Calculated properties

Formula	Space group	Case	Method	E$_{vac}$ − E$_{VBM}$ [eV]
AgCuCdGeSe4	I-4	(101) surface, ending in half a plane of Cd over Se, from the bulk band edges	hybrid DFT (HSE06)	5.55
GaAl$_{3}$N$_{4}$(001) surface	Pm, no. 6	top layer GaN, then AlN, from the bulk band edges	hybrid DFT (HSE06)	6.74
CaTiN$_{2}$(100) surface	Pmmn, no. 59	top layer CaTiN$_{2}$, then CaTiN$_{2}$, from the bulk band edges	DFT (r2SCAN)	3.73
In$_{2}$SbP(001) surface	I$\bar{4}$2d, no. 122	top layer half a layer of In, then SbP, from the bulk band edges	hybrid DFT (HSE06)	4.78
Ti$_{3}$SnO$_{8}$(001) surface	P2, no. 3	top layer O, then O and 2 Ti, from the bulk band edges	hybrid DFT (HSE06)	8.11
C$_{16}$H$_{16}$I$_{2}$O$_{14}$Zn$_{2}$(10$\bar{1}$) surface	C2, no. 5	top layer O (out of HO), then O (out of HO), 2 H, C (out of COI), OI (out of COI), H (out of HO), H (out of HO) and CH, from the bulk band edges	hybrid DFT (HSE06)	7.40
TiGeTe$_{6}$(20$\bar{1}$) surface	C2/m, no. 12	top layer Te, then Te and Te, from the bulk band edges	hybrid DFT (HSE06)	4.92
Cs2KCoF6	Immm	(001) surface, ending in KCoF4 over F, from the bulk band edges	r²SCAN+U	7.12
Ba$_{2}$Si(100) surface	Pnma, no. 62	top layer Ba, then Ba, from the bulk band edges	DFT (r2SCAN)	1.85
AgMg2AlTe4	I-42m	(001) surface, ending in half a plane of Mg over 2 Te, from the bulk band edges	r²SCAN+rVV10	6.54
MgIrF$_{6}$(01$\bar{1}$2) surface	R$\bar{3}$, no. 148	top layer half a layer of F, then 2 F and MgIr, from the bulk band edges	DFT (r2SCAN)	7.56
CuAlSeS(110) surface	Cc, no. 9	top layer Se, then Al, from the bulk band edges	DFT (r2SCAN)	5.57
Rb$_{2}$CuBr$_{3}$(001) surface	Pnma, no. 62	top layer Rb, then Br, from the bulk band edges	hybrid DFT (HSE06)	4.13
Ca$_{3}$CrN$_{3}$(001) surface	Cmcm, no. 63	top layer Ca$_{3}$CrN$_{3}$, then Ca$_{3}$CrN$_{3}$, from the bulk band edges	hybrid DFT (HSE06)	3.93
Sr$_{2}$BN$_{2}$Cl(201) surface	Pnma, no. 62	top layer Cl, then Sr, from the bulk band edges	DFT (r2SCAN)	3.74
Ag$_{2}$BeSnSe$_{4}$(001) surface	I$\bar{4}$2m, no. 121	top layer half a layer of Ag, then 2 Se, from the bulk band edges	hybrid DFT (HSE06)	5.04